{"compound": "underdense amorphous InGaZnO4 of density 5.53 g/cm³", "system": "O atom (neighbours Ga at 1.82 Å (which has 4 O), Zn at 1.96 Å (4 O), In at 2.05 Å (5 O)), melt-quench model no. 2, without defects, 1 eV smearing, energy calibration from the experimental ZnO peak position", "method": "r²SCAN with a full core hole", "remark": "such values missed their lab check; a learned potential made the glass", "onset of the O K-edge absorption (where the cross-section reaches 0.25 Mb) [eV]": 532.24, "centroid of the O K-edge absorption (over 528 to 548 eV) [eV]": 538.58, "peak energy of the O K-edge absorption (1st of 3 peaks) [eV]": 535.2, "peak energy of the O K-edge absorption (2nd of 3 peaks) [eV]": 538.3, "peak energy of the O K-edge absorption (3rd of 3 peaks) [eV]": 545.4}